Simulation summary

With r2SCAN, we obtain for a Ga atom (bonded to 4 O; 3.02 Å from the defect) at interstitial H (charge +1; as a hydroxyl; nearest metals In at 2.6 Å, Ga at 2.7 Å, Zn at 2.7 Å, Zn at 2.8 Å and Ga at 3.0 Å) in amorphous InGaZnO₄ (remark: such values missed their lab check; a learned potential made the glass) a quadrupole coupling C_Q of ⁷¹Ga of 24.0 MHz and a field-gradient asymmetry η of 0.78.
With HSE06 on r2SCAN geometries, we obtain for a Ga atom (bonded to 5 O; 3.18 Å from the defect) at interstitial H (charge -1; as H on metal; nearest metals In at 1.9 Å, In at 2.0 Å, Zn at 2.8 Å, In at 2.9 Å and Ga at 3.2 Å) in a-InGaZnO (In:Ga:Zn = 1:4:1) (remark: such values missed their lab check; a learned potential made the glass; usually not the lowest form at this charge) a quadrupole coupling C_Q of ⁷¹Ga of 21.9 MHz.
With r2SCAN, we obtain for a Ga atom (bonded to 4 O at 1.81 to 1.87 Å) (the lower in coupling of 2 such) in amorphous Ga₂O₃ (defect-free quenched configuration #1) (remark: such values missed their lab check; a learned potential made the glass) a quadrupole coupling C_Q of ⁷¹Ga of -17.0 MHz and a field-gradient asymmetry η of 0.36.